* 4H-SiC, Er on the Si site, 1×10²⁰ defects per cm³ on Si k sites of the 4H polytype, +1 charge state, 2 unpaired electrons each, excluding scattering by free carriers, orientationally averaged: PBEsol (partly with r2SCAN force constants) + T-matrix and Boltzmann transport (remark: the same calculation in r2SCAN missed its lab check on dopants that give free carriers; the defect's scattering is probably a little low; leaves out scattering by the defect's spin or reorientation; rough, as its electronic state depends on the k-points; sensitive to a small gap between the defect's levels) κ<sub>lat</sub> at room temperature with boundary scattering (L = 20 nm) 23.6 W/(m K), κ<sub>lat</sub> at room temperature with boundary scattering (L = 100 nm) 48.7 W/(m K), κ<sub>lat</sub> at room temperature with boundary scattering (L = 1000 nm) 75.4 W/(m K)
* GaInZnO<sub>4</sub> in R3m, Ta on the Zn site, modeled as ordered, q = +3 defects at 1E20/cm³, no phonon scattering by electrons or holes: r2SCAN + T-matrix and Boltzmann transport (remark: this method missed its lab check on dopants that give free carriers; the defect's scattering is probably a little low; the real, disordered material conducts heat much less well) c-axis lattice thermal conductivity κ<sub>L</sub> at room temperature 12.3 W/(m K)